First-principles data

At the r2SCAN level, EuIrAl4Si2 (P4/mmm) shows an average partial charge on europium by Bader partitioning of 1.30 e, an average partial charge on iridium by Bader partitioning of -4.92 e, an average partial charge on aluminum by Bader partitioning of 1.88 e and an average partial charge on silicon by Bader partitioning of -1.96 e. According to r2SCAN, CaCu2F8 (I422) has an average partial charge on calcium by Bader partitioning of 1.72 e, an average partial charge on copper by Bader partitioning of 1.60 e and an average partial charge on fluorine by Bader partitioning of -0.62 e. According to r2SCAN+rVV10, potassium tetrabromomercurate (K2HgBr4) (Pbam) has an average partial charge on potassium by Bader partitioning of 0.84 e, an average partial charge on mercury by Bader partitioning of 0.77 e and an average partial charge on bromine by Bader partitioning of -0.61 e. At the r2SCAN level, ruthenium monosilicide (RuSi) (C2/m) shows an average partial charge on ruthenium by Bader partitioning of -0.70 e and an average partial charge on silicon by Bader partitioning of 0.70 e. At the r2SCAN level, MgTi2 (Cmcm) shows an average partial charge on magnesium by Bader partitioning of 1.26 e and an average partial charge on titanium by Bader partitioning of -0.63 e. At the r2SCAN level, YZrRhIr (P4mm) shows an average partial charge on yttrium by Bader partitioning of 1.64 e, an average partial charge on zirconium by Bader partitioning of 1.72 e, an average partial charge on rhodium by Bader partitioning of -1.56 e and an average partial charge on iridium by Bader partitioning of -1.80 e. According to r2SCAN, IrPdSb4 (P21/c) has an average partial charge on iridium by Bader partitioning of -0.89 e, an average partial charge on palladium by Bader partitioning of -0.52 e and an average partial charge on antimony by Bader partitioning of 0.35 e. According to r2SCAN, La3Sc7Pt4 (C2/m) has an average partial charge on lanthanum by Bader partitioning of 1.05 e, an average partial charge on scandium by Bader partitioning of 1.12 e and an average partial charge on platinum by Bader partitioning of -2.76 e. At the r2SCAN level, LaB2O4F (Pbca) shows an average partial charge on lanthanum by Bader partitioning of 2.34 e, an average partial charge on boron by Bader partitioning of 2.43 e, an average partial charge on oxygen by Bader partitioning of -1.60 e and an average partial charge on fluorine by Bader partitioning of -0.81 e. At the r2SCAN+rVV10 level, CaCe2I6 (C2/m) shows an average partial charge on calcium by Bader partitioning of 1.51 e, an average partial charge on cerium by Bader partitioning of 1.40 e and an average partial charge on iodine by Bader partitioning of -0.72 e. According to r2SCAN, LaY4Cu5 (P4/mmm) has an average partial charge on lanthanum by Bader partitioning of 1.13 e, an average partial charge on yttrium by Bader partitioning of 1.51 e and an average partial charge on copper by Bader partitioning of -1.44 e. At the r2SCAN+rVV10 level, ZnMn2Te4 (Fd-3m) shows an average partial charge on zinc by Bader partitioning of 0.56 e, an average partial charge on manganese by Bader partitioning of 0.97 e and an average partial charge on tellurium by Bader partitioning of -0.62 e.